Simulation summary

| Compound | System | Functional | Remark | Result |
|---|---|---|---|---|
| NH2-covered SiO2(101) in the α-cristobalite phase with an areal density of 4.9 NH2/nm² | reaction N-H* + Ru(tmm)(CO)3 → N-Ru(CO)3(tmm·H)* (Ru(tmm)(CO)3 = tricarbonyl(trimethylenemethane)ruthenium), 1.63 nm² cell, gas at 10 Pa | transition-state theory on optB88-vdW//r2SCAN+rVV10 | r2SCAN+rVV10 missed its lab check on sticking probabilities; a lower path may exist; the slab has a lower form; the surface is metastable, as it has a lower form; with estimated vibrations | Arrhenius activation energy of the reaction from the adsorbed state at 250 °C 1.01 eV; decadic logarithm of the rate coefficient in s⁻¹ for reaction out of the adsorbed state at 250 °C 2.6; lg(k_rev/s⁻¹), T = 250 °C 5.5; log10 of the site-normalised forward rate (s⁻¹) at 250 °C, reverse step neglected -4.6 |
| amorphous HfO2 with 6.7 OH/nm² | reaction O-H* + HfCl4 → O-HfCl3* + HCl at a full inhibitor layer of 1,2,4-triazole (bound by triazole + OH* → C2H2N3* + H2O; 4.2 per nm²), less one molecule per cell,, 1.19 nm² cell, gas at 10 Pa | transition-state theory on rev-vdW-DF2//r2SCAN+rVV10 | not checked against measurements; an unconfirmed saddle; one patch of a glass that a learned potential made; with estimated vibrations | Arrhenius activation energy of the reaction from the adsorbed state at 250 °C 1.20 eV; decadic logarithm of the rate coefficient in s⁻¹ for reaction out of the adsorbed state at 250 °C 1.5; decadic logarithm of the reaction probability per incident molecule at 250 °C -4.2 |